* monoclinic In4Sn (space group C2/m), +1.5% biaxial strain in the (001) plane, other dimensions held: PET-OMat-S (machine-learned potential) energy relative to the unstrained cell 2.824 meV/atom, mean in-plane stress, positive in tension 1.056 GPa